aqueous cleavage of the Si-N bond of Si(SiH3)2(NH2)-NHSiH3 (a cluster model of silicon-rich nitride) by HF with H3O⁺, with 3 extra water molecules treated explicitly, 1 mol L⁻¹ preassembled etchant, via an associative pathway by r2SCAN-D4/SMD//B3LYP-D4 (remark: this method missed its lab check; no saddle was found, so a constrained structure stands in for it) → Gibbs energy of the third transition state relative to the separated reactants (Si-N breaks, 25 °C) -26.7 kJ/mol
aqueous reaction in which water splits the Si-O bond of the Ti-silicate cluster SiF3-OTi(OH)3, associative mechanism, in pure water, 3 extra water molecules treated explicitly by LC-ωPBE-D3(BJ)/SMD//B3LYP-D4 (remark: this method missed its lab check; the vibrations don't confirm a saddle; includes the metal's uptake of water; the metal may hold too few waters; forms with a further bridge, which can be much lower, were left out) → Gibbs energy of the third transition state relative to the separated reactants (Si-O breaks, 25 °C) 47.4 kJ/mol
H3PO4-mediated W–O bond scission in the WO3 model cluster WO2(OH)-OWO2OH in water, no additional explicit waters, 1 M etchant, path with the incoming group binding the metal first by ωB97M-V/SMD//B3LYP-D4 (remark: this method missed its lab check; in ωB97M-V/SMD it lies below a neighboring minimum, so is no barrier from that side; includes the metal's uptake of water; the metal may hold too few waters; forms with a further bridge, which can be much lower, were left out) → Gibbs energy of the third transition state relative to the separated reactants (W-O breaks, 25 °C) 8.4 kJ/mol
aqueous Si-Ge scission with F⁻ as the etching species (SiH2(GeH3)-GeH3 cluster for SiGe), 2 added explicit waters, c(etchant) = 1 mol/L, along the associative path by r2SCAN-D4/SMD//B3LYP-D4 (remark: this method missed its lab check; no saddle was found, so a constrained structure stands in for it; a structure keeps a stray imaginary mode) → Gibbs energy of the third transition state relative to the separated reactants (Si-O forms, 25 °C) 60.3 kJ/mol
HF-mediated Si–O bond scission in the SiO2 model cluster Si(OH)2F-OSiH3 in water, 4 added explicit waters, c(etchant) = 1 mol/L, along the associative path by ωB97M-V/C-PCM//B3LYP-D4 (remark: this method missed its lab check; in ωB97M-V/SMD it lies below a neighboring minimum, so is no barrier from that side) → Gibbs energy of the third transition state relative to the separated reactants (Si-O breaks, 25 °C) 38.4 kJ/mol
the aqueous cleavage of the Si-N bond of Si(NH2)(OH)2-NH2 (a cluster model of silicon nitride) by OH⁻ with N(CH3)4⁺, 3 further explicit waters, etchant at 1 mol/L, its parts already together, associative path by LC-ωPBE-D3(BJ)/SMD//B3LYP-D4 (remark: this method missed its lab check; in ωB97M-V/SMD it lies below a neighboring minimum, so is no barrier from that side) → Gibbs energy of the third transition state relative to the separated reactants (Si-N breaks and H transfer, 25 °C) 10.5 kJ/mol
the aqueous cleavage of the Si-Si bond of Si(SiH3)F2-SiH3 (a cluster model of silicon) by HF2⁻, 6 further explicit waters, etchant at 1 mol/L, associative path by ωB97M-V/C-PCM//B3LYP-D4 (remark: this method missed its lab check; no saddle was found, so a constrained structure stands in for it) → Gibbs energy of the third transition state relative to the separated reactants (Si-Si breaks, 25 °C) 51.2 kJ/mol
Si(CH3)(OH)2–OSiH3 + HF (aqueous Si–O cleavage, low-k organosilicate cluster model), 2 added explicit waters, c(etchant) = 1 mol/L, along the associative path by r2SCAN-D4/SMD//B3LYP-D4 (remark: this method missed its lab check; in ωB97M-V/SMD it lies below a neighboring minimum, so is no barrier from that side) → Gibbs energy of the third transition state relative to the separated reactants (Si-O breaks, 25 °C) 43.2 kJ/mol
Ti silicate Ti-O scission by HF2⁻ (TiF3-OSi(OH)3 cluster, aqueous phase), with 3 extra explicit water molecules and 1 M etchant, route where the new group first attaches to the metal by LC-ωPBE-D3(BJ)/SMD//B3LYP-D4 (remark: this method missed its lab check; in ωB97M-V/SMD it lies below a neighboring minimum, so is no barrier from that side; includes the metal's uptake of water; the metal may hold too few waters; forms with a further bridge, which can be much lower, were left out) → Gibbs energy of the third transition state relative to the separated reactants (H transfer, 25 °C) -74.5 kJ/mol
the aqueous cleavage of the Si-O bond of Si(CH3)(OH)2-OSi(OH)3 (a cluster model of a low-k organosilicate) by HF with HCl, 3 further explicit waters, etchant at 1 mol/L, its parts already together, associative path by LC-ωPBE-D3(BJ)/SMD//B3LYP-D4 (remark: this method missed its lab check; in ωB97M-V/SMD it lies below a neighboring minimum, so is no barrier from that side) → Gibbs energy of the third transition state relative to the separated reactants (Si-O breaks and H transfer, 25 °C) 39.8 kJ/mol
the aqueous cleavage of the Ta-N bond of TaO(OH)2-NHTaO(OH)2 (a cluster model of the oxidised surface of a nitride of Ta) by H3PO4, 3 further explicit waters, etchant at 1 mol/L, a path on which the metal first binds the new group by ωB97M-V/SMD//B3LYP-D4 (remark: this method missed its lab check; no saddle was found, so a constrained structure stands in for it; includes the metal's uptake of water; the metal may hold too few waters; forms with a further bridge, which can be much lower, were left out) → Gibbs energy of the third transition state relative to the separated reactants (Ta-N breaks, 25 °C) -112.3 kJ/mol
aqueous-phase Si–H scission by OH⁻ in the SiH(SiH3)F-H cluster model of Si, 3 added explicit waters, c(etchant) = 1 mol/L, along the associative path by PBE0-D3(BJ)/SMD//B3LYP-D4 (remark: this method missed its lab check; in ωB97M-V/SMD it lies below a neighboring minimum, so is no barrier from that side) → Gibbs energy of the third transition state relative to the separated reactants (H transfer, 25 °C) 11.7 kJ/mol
H3PO4-mediated Ga–P bond scission in the GaP model cluster Ga(OH)2(H2O)-PH2 in water, with 6 extra explicit water molecules and 1 M etchant, route where the new group first attaches to the metal by PBE0-D3(BJ)/SMD//B3LYP-D4 (remark: this method missed its lab check; in ωB97M-V/SMD it lies below a neighboring minimum, so is no barrier from that side; includes the metal's uptake of water; the metal may hold too few waters) → Gibbs energy of the third transition state relative to the separated reactants (Ga-P breaks, 25 °C) -11.6 kJ/mol